compound & space group & case & method & remark & result \\
\hline
HfTi$_{3}$NbN$_{5}$ & R3m & -1% biaxial strain in the (0001) plane & DFT-LDA & - & mean density of states in a window of roughly ±0.2 eV centred on E$_{F}$ 0.386 states/eV per atom \\
SnGeS2Te2 & Pm & - & PBE+D3(BJ) & - & mean density of states in a window of roughly ±0.2 eV centred on E$_{F}$ 0.372 states/eV per atom \\
IrPtSi2 & Pmn21 & +1% uniaxial strain along [100] & DFT (PBEsol) & - & mean density of states in a window of roughly ±0.2 eV centred on E$_{F}$ 0.131 states/eV per atom \\
ZrTiWSi$_{6}$ & P2 & +0.75% biaxial strain in the (001) plane & LAK & - & mean density of states in a window of roughly ±0.2 eV centred on E$_{F}$ 0.235 states/eV per atom \\
In3AlN2Sb2 & Cmm2 & - & rev-vdW-DF2 & - & mean density of states in a window of roughly ±0.2 eV centred on E$_{F}$ 0.280 states/eV per atom \\
PtAu2 & Cmcm & - & DFT-LDA & doubtful & mean density of states in a window of roughly ±0.2 eV centred on E$_{F}$ 0.399 states/eV per atom \\
Ta$_{2}$VC$_{3}$ & Immm & -1.5% biaxial strain in the (100) plane & DFT-LDA & - & mean density of states in a window of roughly ±0.2 eV centred on E$_{F}$ 0.408 states/eV per atom; average of the two in-plane principal stresses (tension taken as positive) -11.39 GPa \\
PbSiGe$_{2}$ & P$\bar{4}$m2 & +1% uniaxial strain along [110] & DFT (PBEsol) & doubtful & mean density of states in a window of roughly ±0.2 eV centred on E$_{F}$ 0.098 states/eV per atom \\
ZrTiN$_{2}$ & P$\bar{6}$m2 & +1.5% biaxial strain in the (0001) plane & r2SCAN meta-GGA & - & mean density of states in a window of roughly ±0.2 eV centred on E$_{F}$ 0.268 states/eV per atom; strain energy 8.868 meV per atom; average of the two in-plane principal stresses (tension taken as positive) 9.031 GPa \\
ZrTiSi2 & Pmn21 & - & r2SCAN meta-GGA & doubtful: the average over energy may be far from the value at the Fermi level itself, and can even change the other way & mean density of states in a window of roughly ±0.2 eV centred on E$_{F}$ 0.267 states/eV per atom \\
FeRu & Pm$\bar{3}$m & - & DFT (PBEsol) & not the ground state & mean density of states in a window of roughly ±0.2 eV centred on E$_{F}$ 1.257 states/eV per atom; mean magnitude of the group velocity on the Fermi surface 4.157 10⁵ m/s; DOS spin polarization near E$_{F}$ -23.07 %; G$_{H}$ 106.9 GPa; polycrystalline Young's modulus (Hill) 281.3 GPa; C$_{12}$ 221.5 GPa \\
PbPdO$_{2}$ & Imma & - & DFT (PBEsol) & doubtful & mean density of states in a window of roughly ±0.2 eV centred on E$_{F}$ 0.072 states/eV per atom \\
SnWS4 & P2/m & - & r2SCAN meta-GGA & - & mean density of states in a window of roughly ±0.2 eV centred on E$_{F}$ 0.278 states/eV per atom \\
NbVO4 & Cmmm & - & DFT (PBE) & - & mean density of states in a window of roughly ±0.2 eV centred on E$_{F}$ 0.557 states/eV per atom; DOS spin polarization near E$_{F}$ 84.66 %; maximum spin magnetic moment on a single atom 1.595 Bohr magnetons \\
IrAg & P$\bar{6}$m2 & - & SCAN & - & mean density of states in a window of roughly ±0.2 eV centred on E$_{F}$ 0.993 states/eV per atom \\
Fe$_{2}$Co$_{2}$PdNi$_{3}$ & Pmm2 & +4.5% shear strain between [100] and [010] & DFT (PBE) & - & mean density of states in a window of roughly ±0.2 eV centred on E$_{F}$ 0.736 states/eV per atom; DOS spin polarization near E$_{F}$ -56.89 %; maximum spin magnetic moment on a single atom 2.940 Bohr magnetons \\